Computed values

[evGW0@PBEsol] Al₄CO₄ [#36], biaxial ε_∥ = +2%, (001) plane: calculated E_g^dir = 5.874 eV
[DFT-LDA] Sn₂SeTe [#31], +2.4% axial strain in the [100] direction: calculated E_g^dir = 0.617 eV